DFT results

Crystal, Symmetry, Theory, Result
CuZn4(TeO3)4Cl2, "P-1, No. 2", DFT-r2SCAN, electron density of states mass 11 m_e; effective density of conduction states at 300 K 9.6e+20 per cm³; distance to the next conduction band of its spin 1.94 eV; hole mass 13 m_e; hole density of states mass 8.3 m_e; effective density of valence states at 300 K 5.9e+20 per cm³
Tl2BiScTe4, P2/m, r²SCAN+rVV10, electron density of states mass 0.35 m_e; effective density of conduction states at 300 K 5.2e+18 per cm³; distance to the next conduction band 0.15 eV; hole mass 0.29 m_e; hole density of states mass 0.29 m_e; effective density of valence states at 300 K 4e+18 per cm³
Rb2Li2GeS4, "C2/c, No. 15", r²SCAN+rVV10, electron density of states mass 0.64 m_e; effective density of conduction states at 300 K 1.3e+19 per cm³; distance to the next conduction band 0.40 eV; hole mass 3.1 m_e; hole density of states mass 3.9 m_e; effective density of valence states at 300 K 2e+20 per cm³
RbK5O2Cl2, "Amm2, No. 38", r²SCAN+rVV10, electron density of states mass 0.43 m_e; effective density of conduction states at 300 K 7e+18 per cm³; distance to the next conduction band 1.78 eV; hole mass 1.9 m_e; hole density of states mass 3.8 m_e; effective density of valence states at 300 K 1.8e+20 per cm³
NaGeOsO5, "C2/c, No. 15", DFT-r2SCAN, electron density of states mass 2.6 m_e; effective density of conduction states at 300 K 1e+20 per cm³; distance to the next conduction band of its spin 0.00 eV; hole mass 1.1 m_e; hole density of states mass 5.1 m_e; effective density of valence states at 300 K 2.9e+20 per cm³
Ca2Ti2SnO8, "C2/m, No. 12", DFT-r2SCAN, electron density of states mass 4.9 m_e; effective density of conduction states at 300 K 2.7e+20 per cm³; distance to the next conduction band 0.17 eV; hole mass 4.2 m_e; hole density of states mass 9.2 m_e; effective density of valence states at 300 K 7e+20 per cm³
K2VBr6, "C2/m, No. 12", r²SCAN+U+rVV10, electron density of states mass 1.4 m_e; effective density of conduction states at 300 K 3.9e+19 per cm³; distance to the next conduction band of its spin 0.11 eV; distance to the conduction bottom of the other spin 1.02 eV; hole mass 1.9 m_e; hole density of states mass 2.9 m_e
Nb2Ru3Sn2, R3m, DFT-r2SCAN, electron density of states mass 0.68 m_e; effective density of conduction states at 300 K 1.4e+19 per cm³; distance to the next conduction band 0.75 eV; hole mass 0.76 m_e; hole density of states mass 1.3 m_e; effective density of valence states at 300 K 3.9e+19 per cm³
T1-phase NaNbO3, Cmcm, DFT-r2SCAN, electron density of states mass 1.6 m_e; effective density of conduction states at 300 K 4.9e+19 per cm³; distance to the next conduction band 0.01 eV; hole mass 1.9 m_e; hole density of states mass 4.4 m_e; effective density of valence states at 300 K 2.3e+20 per cm³
AgGeSbO5, C2/c, DFT-r2SCAN, electron density of states mass 0.32 m_e; effective density of conduction states at 300 K 4.4e+18 per cm³; distance to the next conduction band 3.20 eV; hole mass 6.9 m_e; hole density of states mass 6.8 m_e; effective density of valence states at 300 K 4.4e+20 per cm³
Cd3Se2S, Cc, r²SCAN+rVV10, electron density of states mass 0.11 m_e; effective density of conduction states at 300 K 9.6e+17 per cm³; distance to the next conduction band 1.73 eV; hole mass 0.81 m_e; hole density of states mass 1.6 m_e; effective density of valence states at 300 K 5.2e+19 per cm³
K2ReBr5Cl, "I4mm, No. 107", r²SCAN+rVV10, electron density of states mass 2.4 m_e; effective density of conduction states at 300 K 9.6e+19 per cm³; distance to the next conduction band of its spin 0.12 eV; hole mass 1.7 m_e; hole density of states mass 2.8 m_e; effective density of valence states at 300 K 1.2e+20 per cm³
Ni4TiGeO8, F-43m, r²SCAN+U, electron density of states mass 0.41 m_e; effective density of conduction states at 300 K 6.6e+18 per cm³; distance to the next conduction band of its spin 0.12 eV; hole mass 2.8 m_e; hole density of states mass 9.1 m_e; effective density of valence states at 300 K 6.9e+20 per cm³
NaCu2NbS4, "Ama2, No. 40", DFT-r2SCAN, electron density of states mass 3.4 m_e; effective density of conduction states at 300 K 1.5e+20 per cm³; distance to the next conduction band 0.00 eV; hole mass 2.0 m_e; hole density of states mass 3.4 m_e; effective density of valence states at 300 K 1.5e+20 per cm³
Pa(BH4)3, Fm-3c, DFT-r2SCAN, electron density of states mass 3.4 m_e; effective density of conduction states at 300 K 1.5e+20 per cm³; distance to the next conduction band of its spin 0.00 eV; distance to the conduction bottom of the other spin 0.34 eV; hole mass 12 m_e; hole density of states mass 16 m_e
BaCo4InO7, "P1, No. 1", r²SCAN+U, electron density of states mass 6.2 m_e; effective density of conduction states at 300 K 3.8e+20 per cm³; distance to the next conduction band of its spin 0.50 eV; distance to the conduction bottom of the other spin 0.05 eV; hole mass 4.5 m_e; hole density of states mass 3.0 m_e
In5GaF8, "I-4, No. 82", DFT-r2SCAN, electron density of states mass 1.5 m_e; effective density of conduction states at 300 K 4.8e+19 per cm³; distance to the next conduction band 0.54 eV; hole mass 4.2 m_e; hole density of states mass 11 m_e; effective density of valence states at 300 K 9.1e+20 per cm³
C6H10N4O4, P-1, r²SCAN+rVV10, electron density of states mass 3.3 m_e; effective density of conduction states at 300 K 1.5e+20 per cm³; distance to the next conduction band 0.25 eV; hole mass 11 m_e; hole density of states mass 12 m_e; effective density of valence states at 300 K 1e+21 per cm³
Rb3LiMn2Cl8, "P-3m1, No. 164", r²SCAN+U+rVV10, electron density of states mass 0.67 m_e; effective density of conduction states at 300 K 1.4e+19 per cm³; distance to the next conduction band of its spin 0.22 eV; hole mass 2.8 m_e; hole density of states mass 4.8 m_e; effective density of valence states at 300 K 2.6e+20 per cm³
Cs3GaU3S8, R-3m, r²SCAN+rVV10, electron density of states mass 12 m_e; effective density of conduction states at 300 K 1.1e+21 per cm³; distance to the next conduction band of its spin 0.00 eV; distance to the conduction bottom of the other spin 0.86 eV; hole mass 1.5 m_e; hole density of states mass 3.5 m_e
NaLi2RhH6, "P-3m1, No. 164", DFT-r2SCAN, electron density of states mass 1.2 m_e; effective density of conduction states at 300 K 3.5e+19 per cm³; distance to the next conduction band 1.83 eV; hole mass 3.6 m_e; hole density of states mass 6.8 m_e; effective density of valence states at 300 K 4.4e+20 per cm³
C10H11Cl5N2Re, P21/m, r²SCAN+rVV10, electron density of states mass 11 m_e; effective density of conduction states at 300 K 9.2e+20 per cm³; distance to the next conduction band of its spin 0.01 eV; hole mass 18 m_e; hole density of states mass 13 m_e; effective density of valence states at 300 K 1.2e+21 per cm³
Ba5P2OS, "Cmc21, No. 36", r²SCAN+rVV10, electron density of states mass 0.51 m_e; effective density of conduction states at 300 K 9.2e+18 per cm³; distance to the next conduction band 0.51 eV; hole mass 0.48 m_e; hole density of states mass 0.61 m_e; effective density of valence states at 300 K 1.2e+19 per cm³
TlHSeO3, "P-1, No. 2", DFT-r2SCAN, electron density of states mass 1.1 m_e; effective density of conduction states at 300 K 2.9e+19 per cm³; distance to the next conduction band 0.53 eV; hole mass 1.8 m_e; hole density of states mass 2.5 m_e; effective density of valence states at 300 K 9.8e+19 per cm³
KSbS2, "C2/c, No. 15", r²SCAN+rVV10, electron density of states mass 1.4 m_e; effective density of conduction states at 300 K 4.3e+19 per cm³; distance to the next conduction band 0.00 eV; hole mass 0.85 m_e; hole density of states mass 0.89 m_e; effective density of valence states at 300 K 2.1e+19 per cm³
Ba7CuFe6F34, "C2/m, No. 12", r²SCAN+U, electron density of states mass 13 m_e; effective density of conduction states at 300 K 1.2e+21 per cm³; distance to the next conduction band of its spin 0.63 eV; distance to the conduction bottom of the other spin 0.75 eV; hole density of states mass 13 m_e; effective density of valence states at 300 K 1.2e+21 per cm³
Rb3As2Cl9, "P-3m1, No. 164", r²SCAN+rVV10, electron density of states mass 1.4 m_e; effective density of conduction states at 300 K 4e+19 per cm³; distance to the next conduction band 0.20 eV; hole mass 1.0 m_e; hole density of states mass 1.5 m_e; effective density of valence states at 300 K 4.6e+19 per cm³
Ag5Al2F12, C2/m, DFT-r2SCAN, electron density of states mass 8.6 m_e; effective density of conduction states at 300 K 6.4e+20 per cm³; distance to the next conduction band of its spin 1.32 eV; hole mass 16 m_e; hole density of states mass 9.5 m_e; effective density of valence states at 300 K 7.4e+20 per cm³
Na2Ca3Si3O10, "C2/c, No. 15", DFT-r2SCAN, electron density of states mass 0.49 m_e; effective density of conduction states at 300 K 8.6e+18 per cm³; distance to the next conduction band 1.12 eV; hole mass 31 m_e; hole density of states mass 17 m_e; effective density of valence states at 300 K 1.7e+21 per cm³
CuVF6, "I4/mmm, No. 139", DFT-r2SCAN, electron density of states mass 2.6 m_e; effective density of conduction states at 300 K 1.1e+20 per cm³; distance to the next conduction band of its spin 0.70 eV; distance to the conduction bottom of the other spin 1.50 eV; hole mass 6.3 m_e; hole density of states mass 7.3 m_e
BaPbF6 (barium hexafluoroplumbate), "R-3m, No. 166", DFT-r2SCAN, electron density of states mass 0.74 m_e; effective density of conduction states at 300 K 1.6e+19 per cm³; hole mass 3.4 m_e; hole density of states mass 4.3 m_e; effective density of valence states at 300 K 2.2e+20 per cm³; distance to the next valence band 0.17 eV
C12H10N4O2, "P21/c, No. 14", r²SCAN+rVV10, electron density of states mass 2.4 m_e; effective density of conduction states at 300 K 9.2e+19 per cm³; distance to the next conduction band 0.00 eV; hole mass 8.9 m_e; hole density of states mass 10 m_e; effective density of valence states at 300 K 8.1e+20 per cm³